{"formula": "niobium subnitride", "sg": "P-31m", "case": "interstitial F, most favorable position, F surrounded by 4 Nb and 3 N atoms", "xc": "r²SCAN", "minimum F-Nb distance [Å]": 2.06, "minimum F-N distance [Å]": 2.29, "F offset from the nearest ideal Nb position [Å]": 1.57}